Calculated properties

We ran r²SCAN+U on CuFeO(PO₄) [Pnma] and found that its formation energy from the elements is -1.88 eV/atom. When potassium vanadium selenide (K₃VSe₄) [I-42m] is calculated with r2SCAN, the CB to CB+1 separation ΔE at the CBM k-point is 0.03 eV, the smallest separation ΔE_min to the next band for near-edge hole states is 0.00 eV, the lowest hole effective mass in any crystal direction is 12.03 m_0, the effective hole mass mh* along the direction of largest mass is 17.76 m_0, the magnitude of the exchange splitting of the valence band edge is 0.00 eV and the separation ΔE between the top valence band and the next lower band at the hole band edge is 0.01 eV. When copper palladium selenide (CuPdSe₄) [P2/c] is calculated with r2SCAN, the volume per atom is 20.5 Å3/atom. When the (100) surface of Pr2InGe2 [P4/mbm] is calculated with r2SCAN, the work function is 3.68 eV.